Computed values

gas-phase proton-transfer reaction MoCl$_{5}$ + CH$_{3}$CH$_{2}$OH → Mo(CH$_{3}$CH$_{2}$O)Cl$_{4}$ + HCl | PBE0-D3(BJ)//ωB97X-D3(BJ) (remark: the same calculation in ωB97M-V missed its lab check on activation energies) | H(TS) − H(separated reactants) at 298 K on the doublet (S = 1/2) surface: -9.7 kJ/mol